Calculated properties

the VPt3 (311) surface [Pm-3m, cubic] (7.0 Å film) was studied in r²SCAN, where its electronic density of states near the Fermi level (within about 0.2 eV) equals 0.818 states/eV per atom, its degree of spin polarisation around E_F equals 40.60 % and its largest on-site spin moment equals 1.754 μ_B.